{"compound": "the gas-phase dissociative electron attachment e⁻ + Te(SiMe3) → Te + SiMe3⁻", "method": "r2SCAN-D4//ωB97X-D3(BJ)", "remark": "not checked against measurements", "thermochemical onset at 0 K [eV]": 2.16}
{"compound": "cubic Nb", "space_group": "Im-3m", "system": "interstitial H at the 1/2⟨111⟩ edge dislocation, Burgers vector 1/2⟨111⟩, line along ⟨112⟩, glide plane (110), one defect per 8.0 Å of line", "method": "r2SCAN on PBEsol geometries", "remark": "this method missed its lab check in other metals", "segregation energy to the dislocation, sign chosen so that positive means attraction [eV]": 0.16}
{"compound": "bare (100) face of W", "system": "one impact of a neutral 15 eV He atom, incident along the normal, on a line that passes 1.08 Å from W at the top and 1.44 Å from W 1.5 Å below the top, slab at 0 K, at the moment of the greatest force on the projectile", "method": "r2SCAN meta-GGA", "remark": "not checked against measurements; one trajectory, not a mean", "potential energy relative to the slab at rest and the projectile at infinity [eV]": 11.77}
{"compound": "pristine (100) surface of TiN", "system": "reaction Ru(chd)(CO)3 → Ru(chd)(CO)2* + CO* (Ru(chd)(CO)3 = tricarbonyl(1,3-cyclohexadiene)ruthenium), 1.16 nm² cell", "method": "r2SCAN+rVV10", "Bader atomic charge of the Ti atom taking part in the reaction, at the transition state [e]": 1.88, "Bader atomic charge of the Ru atom taking part in the reaction, at the transition state [e]": 0.67, "Bader atomic charge of the C atom taking part in the reaction, at the transition state [e]": 0.65}